Simulation summary

We ran HSE06 on r²SCAN geometries on an O atom (bonded to 1 In, 1 Ga and 2 Zn; 3.27 Å from the defect) at an O vacancy holding one H (charge -1; as H on metal; the missing O was bonded to 2 Ga and 2 Zn; nearest metals Zn at 2.0 Å, Ga at 2.0 Å, Zn at 2.0 Å, Ga at 2.4 Å and Zn at 3.3 Å) in InGaZnO$_{4}$ (amorphous) (remark: such values missed their lab check; a learned potential made the glass; metals trap two of the electrons, and in HSE06 such forms are almost never as stable as charge +1) and found that its C_Q(¹⁷O) is 2.98 MHz.